DFT results

DFT-PBEsol gives CoNiAl2 (space group Pmc21) a volume of 11.8 Å³ per atom. DFT (LDA) gives TlHI2 (space group C2/c) an isotropic shear modulus μ (Hill approximation) of 4.43 GPa, a Young's modulus E in the Hill approximation of 12.18 GPa and an isotropic Poisson ratio (VRH) of 0.376.